Calculated properties

rev-vdW-DF2 run on Ru(CH3)F4/RuAl(110) with mixed Al/Ru termination (remark: some starts fell apart, so it may be short-lived) finished: nearest-neighbour distance from adsorbate Ru to surface Ru = 2.38 Å, shortest Ru-Al distance (adsorbate Ru, surface Al) = 3.08 Å, shortest F-Al distance (adsorbate F, surface Al) = 1.82 Å, intramolecular Ru–C bond length of the adsorbed species = 2.07 Å, d_max(C-H) within the adsorbate = 1.10 Å, d_max(Ru-F) within the adsorbate = 2.15 Å
rev-vdW-DF2 run on Ru(Me-amd)2(CO)2 adsorbed on Ru(10-15) precovered with 1.8 Me-amd per nm², 1.69 nm² cell, Me-amd: N,N'-dimethylacetamidinate finished: nearest-neighbour distance from adsorbate Ru to surface Ru = 2.69 Å, shortest N-Ru distance (adsorbate N, surface Ru) = 2.06 Å, shortest C-Ru distance (adsorbate C, surface Ru) = 2.04 Å, shortest O-Ru distance (adsorbate O, surface Ru) = 2.11 Å, d_max(Ru-N) within the adsorbate = 2.39 Å, d_max(C-N) within the adsorbate = 1.46 Å